Relaxed structures from a DFT study of an Al vacancy near the interface of SiO2 on the polar faces of Al0.25Ga0.75N

They can include metastable forms and reference structures, such as a clean host or a free molecule. Learned potentials proposed many of the starting structures, and made any amorphous part.

A periodic cell (Al39Ga118H12N150O146Si66, charge +2, net moment 1 μB), relaxed in HSE06:
531
Lattice="11.0371 11.4701 0 -11.9201 11.4701 0 0.8757 -0.6175 24.9292" pbc="T T T"
N -2.985 7.17 0.5
N -9.17 8.838 0.468
N 2.307 8.829 0.46
N -3.419 18.651 0.491
N -6.847 11.058 0.619
N 4.625 11.059 0.587
N -2.069 4.157 0.702
N 3.301 5.712 0.743
N 0.166 6.44 0.725
N -6.057 7.929 0.705
N 5.428 7.928 0.7
N -2.515 15.624 0.696
N 2.854 17.184 0.725
N -0.275 17.913 0.715
N -5.676 16.359 0.765
N 5.798 16.362 0.752
N -1.095 1.137 0.948
N 1.041 3.394 0.876
N -0.724 9.555 0.859
N -3.69 10.311 0.871
N 7.791 10.323 0.856
N -10.031 11.885 0.906
N 1.438 11.879 0.873
N -1.553 12.598 0.941
N -4.696 13.372 0.898
N 6.79 13.38 0.868
N 3.691 14.164 0.941
N 0.591 14.859 0.853
N -1.156 21.03 0.857
N -7.783 14.165 0.982
Ga -1.185 7.704 1.238
Ga -7.381 9.296 1.233
Ga 4.098 9.296 1.21
Ga -3.887 16.877 1.247
Ga -1.619 19.181 1.23
Ga -3.45 5.401 1.255
Ga 1.925 7.027 1.274
Ga -4.258 8.502 1.317
Ga 7.226 8.512 1.3
Al -10.418 10.064 1.291
Al 1.054 10.058 1.273
Ga 6.356 11.558 1.328
Ga -8.165 12.317 1.334
Ga 3.303 12.318 1.29
Ga -0.763 16.167 1.339
Ga 1.484 18.501 1.269
Ga -2.459 2.393 1.411
Ga 2.792 3.971 1.447
Ga -0.32 4.696 1.355
Al 5.024 6.169 1.386
Al -1.989 10.85 1.447
Al 9.499 10.856 1.431
Ga -5.12 11.549 1.368
Ga -2.907 13.861 1.416
Ga 2.346 15.44 1.418
Al 4.578 17.639 1.379
Al 0.601 1.658 1.481
Al 0.148 13.121 1.453
Ga -6.01 14.639 1.523
Ga 5.465 14.639 1.49
N -1.201 7.714 3.225
N -7.367 9.227 3.236
N 4.106 9.222 3.235
N 1.1 9.977 3.204
N -3.886 16.914 3.244
N -1.638 19.188 3.214
N 0.668 21.454 3.215
N 0.636 1.653 3.347
N -0.302 4.69 3.307
N -3.438 5.449 3.252
N 5.005 6.212 3.297
N 1.971 7.006 3.275
N -4.315 8.479 3.27
N 7.165 8.479 3.257
N -2.032 10.79 3.324
N 9.458 10.795 3.307
N -5.143 11.556 3.323
N 6.341 11.562 3.279
N -8.187 12.331 3.316
N 3.282 12.331 3.266
N 0.182 13.113 3.32
N -0.751 16.158 3.289
N 4.567 17.687 3.281
N 1.534 18.482 3.259
N 2.809 3.995 3.386
N -2.947 13.873 3.366
N 8.541 13.878 3.36
N -6.016 14.674 3.44
N 5.467 14.676 3.403
N 2.365 15.468 3.355
Ga 1.51 11.8 3.849
Ga -2.081 4.212 3.93
Al 3.259 5.742 3.915
Ga 0.162 6.479 3.885
Ga -2.96 7.22 3.899
Al -6.053 7.984 3.865
Al 5.43 7.981 3.852
Al 2.376 8.752 3.87
Ga -0.7 9.493 3.858
Ga -3.818 10.269 3.917
Ga 7.67 10.28 3.877
Ga -6.904 11.019 3.927
Ga 4.579 11.038 3.872
Ga -9.964 11.799 3.882
Ga -1.594 12.591 3.928
Ga 9.891 12.592 3.922
Ga 6.768 13.346 3.942
Ga 3.68 14.128 3.928
Ga 0.59 14.905 3.935
Ga -2.528 15.679 3.923
Al -5.596 16.44 3.926
Al 5.879 16.443 3.91
Al 2.823 17.217 3.9
Ga -0.269 17.947 3.866
Ga -3.396 18.682 3.873
Al 1.948 20.225 3.882
Ga -1.131 20.967 3.854
Ga 1.036 3.443 3.973
Ga -4.712 13.341 3.976
Ga -7.802 14.129 3.978
N 3.22 5.743 5.831
N -6.06 8.021 5.781
N 5.422 8.011 5.789
N 2.386 8.729 5.83
N -0.712 9.5 5.82
N 7.638 10.311 5.837
N 4.606 11.033 5.831
N -9.978 11.814 5.836
N 1.496 11.809 5.801
N -5.597 16.434 5.835
N 5.885 16.439 5.809
N 2.796 17.222 5.806
N -0.247 17.911 5.847
N -3.381 18.695 5.831
N 1.968 20.204 5.812
N -1.138 20.973 5.81
N 1.001 3.456 5.917
N -2.029 4.218 5.887
N 0.186 6.447 5.878
N -2.942 7.248 5.861
N -3.858 10.305 5.882
N -6.885 11.009 5.9
N -1.6 12.575 5.872
N 9.89 12.578 5.865
N -4.736 13.31 5.918
N 6.748 13.309 5.875
N -7.819 14.132 5.937
N 3.673 14.121 5.869
N 0.553 14.907 5.87
N -2.485 15.684 5.877
Al 4.146 9.295 6.33
Al 1.918 6.954 6.419
Ga 7.222 8.511 6.415
Al -7.333 9.248 6.443
Ga 1.028 10.057 6.41
Ga -2.053 10.773 6.444
Ga 9.44 10.775 6.427
Al 6.334 11.557 6.439
Ga -2.941 13.865 6.443
Ga 8.532 13.858 6.412
Ga 2.34 15.425 6.436
Al -0.736 16.157 6.441
Al 1.494 18.446 6.41
Ga -1.604 19.198 6.436
Ga 0.625 21.498 6.436
Ga 0.625 1.629 6.469
Ga 2.772 3.966 6.528
Al -0.294 4.701 6.487
Ga -3.406 5.466 6.497
Ga 4.989 6.208 6.478
Ga -1.167 7.735 6.491
Ga -4.304 8.499 6.485
Al -5.158 11.554 6.477
Ga -8.223 12.31 6.494
Ga 3.256 12.317 6.456
Ga 0.182 13.09 6.458
Ga -6.026 14.65 6.511
Ga 5.455 14.65 6.469
Ga -3.842 16.928 6.522
Ga 4.571 17.71 6.487
N 4.157 9.287 8.236
N 6.346 11.555 8.324
N 8.522 13.836 8.323
N -0.744 16.119 8.33
N 1.497 18.424 8.318
N 0.657 1.596 8.426
N -0.294 4.687 8.393
N 1.94 6.971 8.383
N 7.17 8.473 8.392
N -7.295 9.222 8.362
N -10.398 10.089 8.405
N 1.072 10.086 8.431
N -2.035 10.746 8.39
N 9.449 10.752 8.381
N -5.163 11.573 8.376
N 3.215 12.355 8.397
N 0.22 13.024 8.407
N -2.949 13.85 8.365
N 5.428 14.683 8.428
N 2.364 15.384 8.372
N -1.639 19.214 8.389
N 2.792 3.963 8.502
N -3.452 5.451 8.457
N 5.017 6.23 8.518
N -1.173 7.76 8.457
N -4.342 8.466 8.456
N -8.255 12.357 8.464
N -6.066 14.696 8.484
N -3.907 16.908 8.495
N 4.623 17.702 8.488
Ga 2.396 8.779 8.586
Al 5.414 8.04 8.742
Ga -2.101 4.138 8.934
Ga -1.604 12.569 8.917
Ga 9.866 12.585 8.902
Al 3.67 14.137 8.92
Ga -0.309 17.911 8.91
Ga 1.947 20.221 8.905
Ga -3.835 10.268 8.968
Ga 7.651 10.271 8.971
Ga -6.915 11.028 9.01
Ga 4.58 11.084 9.028
Al -9.981 11.832 9.041
Ga 6.762 13.347 9.005
Ga -4.706 13.366 9.019
Al -7.818 14.15 8.973
Ga 0.597 14.845 9.01
Ga -2.508 15.623 9.011
Ga 2.842 17.137 9.013
Ga -1.114 20.974 9.018
Ga 1.003 3.394 9.097
Ga 0.151 6.475 9.053
Ga -2.961 7.239 9.089
Al -6.056 7.99 9.138
Ga -0.68 9.533 9.106
Al 1.533 11.824 9.074
Al 5.875 16.404 9.114
Ga -3.395 18.699 9.094
Ga 3.233 5.734 9.218
Al -5.623 16.419 9.167
N 5.115 8.115 10.662
N -2.17 4.014 10.836
N -1.612 12.568 10.819
N 9.846 12.6 10.804
N -7.848 14.155 10.825
N 3.632 14.196 10.752
N -0.248 17.919 10.834
N 1.923 20.142 10.845
N 7.733 10.243 10.916
N -3.82 10.257 10.892
N 4.596 11.092 10.898
N 6.811 13.334 10.945
N -2.489 15.547 10.928
N 0.15 6.454 10.972
N -6.946 10.996 11.012
N -9.973 11.85 11.004
N 1.548 11.855 11.011
N -4.635 13.342 10.972
N 0.544 14.765 10.964
N 2.784 17.17 10.998
N -3.313 18.667 11.049
N -1.056 21.007 11.025
N 0.889 3.309 11.106
N -2.949 7.229 11.058
N -6.141 8.056 11.131
N -0.645 9.589 11.091
N 5.896 16.385 11.111
Al 1.466 18.399 11.147
N -5.631 16.355 11.172
N 3.132 5.709 11.277
Ga 9.504 10.829 11.299
Ga -2.087 10.811 11.392
Ga -8.158 12.395 11.437
Ga 3.408 12.41 11.424
Ga -0.51 4.634 11.498
Ga -3.285 5.396 11.538
Ga 6.305 11.525 11.532
Ga -5.13 11.554 11.533
Al 0.104 13.01 11.482
Al -2.863 13.8 11.536
Al 8.529 13.762 11.535
Ga 5.379 14.502 11.537
Ga -0.714 16.121 11.503
Al 0.476 1.479 11.609
Al -7.537 9.306 11.647
Ga -10.289 10.029 11.589
Ga -6.067 14.464 11.602
Ga 2.32 15.333 11.633
Ga 2.704 3.733 11.74
N 5.629 7.791 11.651
Ga -4.291 8.521 11.681
Ga -3.738 16.838 11.683
Ga -1.482 19.159 11.716
Ga -1.169 7.761 11.775
Ga 4.534 17.662 11.792
Ga 7.614 8.586 11.881
Al 1.585 6.358 12.107
Ga 0.818 10.431 12.125
Ga 4.886 5.82 12.151
O -1.582 5.323 12.947
O -0.169 12.027 13.035
O 4.643 13.464 12.99
O 0.055 0.703 13.132
O -8.814 9.77 13.086
O -6.731 13.486 13.078
O 1.85 9.379 13.209
O -2.392 13.496 13.182
O 8.886 13.586 13.22
H 2.313 15.259 13.158
O -0.517 16.583 13.233
H -1.326 19.314 13.239
H 2.761 3.603 13.271
H -1.003 8.009 13.28
O -4.925 11.382 13.292
O 6.551 11.388 13.288
O -3.99 8.867 13.447
O -3.195 16.725 13.387
O 0.86 5.903 13.591
O 7.694 8.957 13.612
O 4.571 17.505 13.617
O -2.399 10.939 13.843
O 5.012 5.861 13.923
Si -1.55 12.366 13.941
Si -3.987 10.349 14.067
Si 9.772 12.519 14.052
Si -0.609 5.59 14.239
Si 7.43 10.442 14.218
Si -1.799 16.661 14.188
O 8.929 11.139 14.318
O 3.348 7.709 14.607
Si 2.703 9.204 14.614
Si 4.783 13.782 14.582
O 6.012 14.887 14.646
O 2.931 19.243 14.562
Si -8.46 9.334 14.671
O 3.911 10.283 14.697
Si -6.544 13.781 14.674
O -5.345 14.884 14.776
O -7.128 10.184 14.906
Si 3.723 17.874 14.938
O -0.628 4.244 15.093
O 3.35 14.321 15.09
Si 4.126 6.392 15.175
O -1.204 6.744 15.191
O -7.973 14.31 15.191
O -1.752 15.379 15.167
O 2.539 16.794 15.224
O -1.728 17.955 15.183
O -1.084 12.857 15.394
O -0.736 1.635 15.452
O 2.99 5.275 15.507
O 5.099 12.508 15.504
O -3.592 5.634 15.562
O 6.507 10.295 15.554
O -4.593 10.398 15.571
O -6.172 12.526 15.6
O 0.758 14.742 15.603
Si 5.012 10.91 15.738
O -9.555 9.545 15.827
Si 2.271 15.295 15.779
O 1.442 3.047 15.9
O 1.774 9.346 15.915
Si -6.096 10.947 15.888
Si -0.782 14.378 15.949
Si 6.779 15.618 15.881
O -4.083 17.068 15.905
Si -0.161 3.025 16.031
Si 2.895 3.732 16.006
Si -4.709 15.569 16.102
Si -2.479 6.696 16.183
O -6.412 6.611 16.305
Si -2.881 18.122 16.288
O 5.032 6.672 16.519
O 8.704 8.239 16.45
O -2.871 8.257 16.483
O 7.889 14.629 16.494
O -0.944 21.11 16.591
O -0.628 9.659 16.71
O -3.73 14.494 16.803
O 5.623 15.803 16.997
O -5.95 15.794 17.12
Si 0.877 9.331 17.248
O 4.49 10.582 17.231
Si 0.558 20.877 17.168
Si 9.515 9.393 17.255
Si -2.084 9.381 17.371
O -6.596 10.623 17.379
O 8.617 10.728 17.422
O 2.526 15.299 17.35
O -0.785 3.165 17.528
O -1.22 14.446 17.515
O 3.235 3.718 17.556
O -2.025 6.115 17.619
Si 5.185 17.237 17.605
O -2.947 10.726 17.652
O -2.367 17.658 17.749
Si 5.649 5.773 17.767
Si -2.366 3 17.918
O 0.684 19.432 17.929
O 0.956 7.886 18.008
Si -2.753 14.411 18.096
O -10.062 10.569 18.236
O 1.385 10.492 18.274
O -4.522 6.298 18.405
O 7.017 6.246 18.533
O 8.365 13.049 18.59
Si 7.965 11.495 18.712
Si 2.699 16.078 18.732
O 4.012 17.034 18.681
Si -3.031 5.75 18.839
Si 4.814 10.997 18.767
O 6.386 11.313 18.816
O -2.045 20.425 18.774
O -2.918 4.133 18.95
Si 3.223 4.606 18.885
O 4.512 5.593 18.894
O -1.706 8.87 18.862
Si -6.562 11.094 18.93
O -2.953 13.039 18.901
Si -3.384 17.235 18.938
O 1.901 5.534 18.964
Si -3.462 11.518 18.994
O 1.427 17.043 18.992
O -7.453 12.438 19.131
O 4.03 12.381 19.1
O -3.18 15.629 19.089
O -5.04 11.505 19.195
Si 1.382 7.022 19.326
Si 0.994 18.572 19.295
O 4.405 9.75 19.744
O -7.049 9.824 19.827
Si -10.277 11.103 19.769
Si 1.2 11.067 19.789
O 2.91 14.881 19.778
O 2.088 1.167 20.015
O 3.336 3.457 19.996
O 2.607 7.8 20.026
O 1.632 12.614 19.977
O 2.253 19.285 20.008
Si 9.886 9.896 20.099
O 8.578 10.833 20.065
Si -8.364 13.335 20.148
Si 3.11 13.308 20.07
O -2.533 6.427 20.209
Si -1.576 9.797 20.197
O -0.334 10.82 20.197
O 11.131 10.917 20.15
O 0.123 6.797 20.337
O -2.864 10.751 20.292
O -2.934 17.964 20.292
O -0.286 18.465 20.305
Si -8.211 9.14 20.731
Si 3.26 9.11 20.709
O -9.413 10.219 20.807
O 2.113 10.241 20.833
Si -1.3 7.063 21.048
Si -1.701 18.669 21.06
O -1.454 8.655 21.311
O -1.962 20.258 21.261
O 3.867 13.353 21.494
O -7.592 13.324 21.559
O -6.093 11.222 22.123
O 5.367 11.229 22.075
O 3.648 8.67 22.234
O -7.835 8.706 22.258
O -1.426 6.42 22.555
Si -6.655 12.619 22.637
Si 4.792 12.63 22.579
O -1.783 18.005 22.572
O 5.373 4.209 23.243
O -5.321 8.635 23.184
O 6.143 8.638 23.181
O 4.923 15.697 23.222
O 0.003 4.288 23.304
O 1.583 7.295 23.257
O -0.445 15.77 23.297
O 1.144 18.785 23.262
O -1.254 1.918 23.401
O -2.696 4.09 23.407
O 2.772 4.688 23.375
O -4.089 6.252 23.418
O -5.477 13.418 23.414
O -1.707 13.395 23.393
O 5.969 13.423 23.368
O -3.129 15.589 23.403
O 2.321 16.17 23.354
O -4.506 17.735 23.404
O 1.577 0.882 23.54
Si 2.72 8.369 23.55
Ga 6.029 10.381 23.51
O 1.105 12.332 23.518
O 4.682 6.615 23.565
O -2.738 8.323 23.591
O 8.724 8.343 23.583
O -1.135 10.337 23.647
Ga -5.444 10.369 23.557
O -3.703 10.905 23.618
O 7.772 10.913 23.59
O 4.224 18.101 23.562
Si 2.277 19.856 23.57
Ga 1.212 5.56 23.694
Si -2.533 6.736 23.689
O 2.014 9.843 23.701
O -9.468 9.861 23.724
O 10.351 10.352 23.657
O 3.69 12.098 23.728
Ga -4.889 15.192 23.739
Ga 6.575 15.191 23.722
Ga 0.764 17.047 23.684
Si -2.95 18.231 23.677
Si -1.261 3.462 23.811
Si 6.16 7.235 23.848
O -7.759 12.092 23.785
Si -1.703 14.938 23.805
Ga -0.172 0.596 23.892
Si 4.22 5.076 23.865
Si -5.332 7.236 23.858
Ga -0.643 12.056 23.884
Si 3.768 16.557 23.851
Si -2.605 9.845 24.03
Si 8.876 9.863 24.017
Si 2.277 11.4 24.041
Si -9.184 11.411 24.076
H 1.946 2.755 24.782
H 0.092 9.039 24.769
H -3.866 12.726 24.803
H 7.64 12.738 24.773
H 1.493 14.224 24.759
H -0.326 20.512 24.767
H -6.808 13.586 24.899
H 4.668 13.588 24.858
